{"compound": "C6H6N9Na3O3", "space_group": "P-62c", "method": "r²SCAN+rVV10", "bulk modulus B0 [GPa]": 31}
{"compound": "C20H14ClN", "space_group": "P-1", "method": "r²SCAN+rVV10", "bulk modulus B0 [GPa]": 10}
{"compound": "ScMgNi2", "space_group": "P4/mmm", "method": "r²SCAN", "bulk modulus B0 [GPa]": 102}
{"compound": "Nb14MoZn", "space_group": "P4/mmm", "method": "r²SCAN", "bulk modulus B0 [GPa]": 175}